antipolar orthorhombic (Pbca) ZrO2 doped with 6.25 cat.% Gd, charge-compensated by oxygen vacancies on 1.56% of the O sites, clamped to the polar phase's (111) plane at +2% biaxial strain, in its own lowest orientation, one quasi-random Zr30Gd2O63 cell | r²SCAN+rVV10 | ECN of Gd: 6.5 | mean bond distance of Gd to its bonded neighbours: 2.319 Å | ECN of Zr: 6.7 | mean bond distance of Zr to its bonded neighbours: 2.159 Å | ECN of O: 3.4 | mean bond distance of O to its bonded neighbours: 2.164 Å